Computed values

According to r2SCAN+rVV10, YAuSn (space group P6_3mc) has a computed band gap of 0.00 eV. At the G0W0 with spin-orbit coupling level, BaSrHf2O6 (space group Pmma) shows a computed band gap of 5.92 eV. According to r2SCANh, CdAl2GeN4 (space group I-4) has a computed band gap of 3.07 eV. According to r²SCAN, V2FePt3 (space group C2/m) has a computed band gap of 0.00 eV.